Calculated properties

According to MACE-MPA-0 (machine-learned potential), Oᵢ (q = 0) in NaCl-type SeSn (32-atom supercell, Sn-rich conditions) has a defect formation energy of -1.23 eV.
At the optB88-vdW level, a (112̄0)-oriented surface of rhombohedral CsF₆Sb [R3̄, no. 148] (t_film = 11.3 Å) shows a computed smallest direct gap of 4.302 eV.
According to hybrid DFT (HSE06), a (112̄0)-oriented surface of trigonal STeZn₂ [P3m1, no. 156] (t_film = 4.0 Å) has an electron affinity of 2.56 eV.
According to DFT-PBEsol, Fe substituting for Co in TaNbCo4 [F-43m] (1 in 16) (remark: doubtful) has a net spin moment of the cell of 4.628 μB and a largest spin moment on one atom of 1.328 μB.
At the DFT-PBE level, tetragonal HfTe₈W [P422, no. 89] shows a lattice constant a of 6.583 Å, a lattice constant c of 7.011 Å, a density of 7.559 g/cm³, a mean distance to the nearest neighbour of 2.865 Å and a shortest distance between two atoms of 2.854 Å.
At the DFT (LDA) level, rhombohedral Br₃CsF₃In₂Rb [R3m, no. 160] shows a computed band gap of 2.27 eV.
At the SevenNet-l3i5 (machine-learned potential) level, Hg_Cd in cubic CdLi₂Pb [Fm3̄m, no. 225] (1 out of 8) shows a substitution energy of -0.07 eV.
According to r²SCAN+D3(BJ), monoclinic S₈SnTiW₂ [C2/m, no. 12] has an energy of formation of -0.84 eV/atom.
At the r²SCAN+rVV10 level, a nanosheet of monoclinic MnPS₃ [C2/m, no. 12] (2-layer slab) (remark: not the ground state) shows an ionization energy of 5.70 eV.
According to MACE-MPA-0 (machine-learned potential), tetragonal Be₂SSe [P4̄m2, no. 115] has an energy of mixing from BeSe and BeS in the F-43m structure of 26.87 meV/atom.
According to DFT (r2SCAN), rhombohedral In₂N₅Y₃ [R3̄m, no. 166] has a volume of 13.8 Å³/atom.
At the DFT-PBE level, Sn_Bi in tetragonal BiGa₂Sb [I4̄2d, no. 122] (1 out of 8) (remark: doubtful) shows a substitution energy of 0.12 eV.
According to DFT (r2SCAN), a (100)-oriented surface of orthorhombic As₂Fe [Pnnm, no. 58] (t_film = 7.9 Å) has a surface energy of 2.27 J/m2.
According to PW91, v_H (q = 0) (next to 1 Al and 1 Ga) in orthorhombic AlGaH₆ [Imma, no. 74] (32-atom host supercell, chemical potentials taken from the elemental phases) (remark: doubtful: it includes the strain energy of another functional's geometry) has a defect formation energy of 0.81 eV.
At the DFT (r2SCAN) level, Nᵢ (q = 0) in rhombohedral Ge₃N₈Si₃ [R3, no. 146] (28-atom host supercell, chemical potentials taken from the elemental phases) (remark: doubtful: it includes the strain energy of another functional's geometry) shows a defect formation energy of 3.56 eV.
According to PBE+D3(BJ), a nanosheet of tetragonal AlI₂Ti₅ [I4/mmm, no. 139] (2-layer slab) has a work function of 3.81 eV.
At the DFT-PBE level, a (100)-oriented surface of monoclinic Ag₃Cl₄Li [C2/m, no. 12] (t_film = 6.4 Å) shows a computed smallest direct gap of 2.058 eV.
At the DFT-PBEsol level, B_Ge in Ge (1 out of 32) shows a substitution energy of 0.83 eV.
According to DFT-PBE, a (110)-oriented surface of tetragonal HfN₂Ti [P4/mmm, no. 123] (t_film = 6.6 Å) has a work function of 2.45 eV.
At the PBE+D3(BJ) level, 2H-SSeW shows a lattice constant a of 3.214 Å and a lattice constant c of 12.43 Å.
According to hybrid DFT (HSE06), a nanosheet of Sb₃ScSe₂Te₄ (remark: doubtful) has an electron affinity of 3.92 eV.
According to PBE+D3(BJ), a nanosheet of rhombohedral AsScSe₂Te [R3m, no. 160] (1-layer) has a cleavage energy of 0.63 J/m2.
At the optB86b-vdW level, rhombohedral CaIr₃O₈Sr [R3m, no. 160] (remark: doubtful: the average over energy may be far from the value at the Fermi level itself, and can even change the other way) shows a density of states within about 0.4 eV of the Fermi level of 0.475 states/eV per atom.
According to DFT (r2SCAN), N_C (q = 0) in rhombohedral CNTi₂ [R3̄m, no. 166] (28-atom host supercell, chemical potentials taken from the elemental phases) (remark: doubtful: it includes the strain energy of another functional's geometry) has a defect formation energy of -1.80 eV.